HgZn₄STe₄ (space group R3m, No. 160), uniaxial strain ∥ [11̄00]: -0.5%; DFT-r2SCAN; average transverse strain 0.148 %
ZrCo₂P₂ (space group P3̄m1, No. 164), uniaxial strain ∥ [112̄0]: +3%; DFT-r2SCAN; average transverse strain -0.891 %
nickel(II) telluride (space group R3̄m, No. 166), uniaxial strain ∥ [11̄00]: -2%; r2SCAN+D3(BJ); average transverse strain 0.604 %
ordered Hg₀.₂Zn₀.₈Te (space group R3m, No. 160), uniaxial strain ∥ [11̄00]: +3%; DFT-HSE06; average transverse strain -0.810 %